Calculated properties

1. single Re atom on freestanding 1H-phase MoS2 monolayer with both S atoms removed from each of two neighbouring columns: RPBE on r2SCAN+rVV10 geometries (remark: the same calculation in r2SCAN+rVV10 missed its lab check) relative energy of the deepest site (zero: adatom on pristine sheet) -3.91 eV, energy of the penetration transition state referenced to the adatom on the pristine sheet -1.78 eV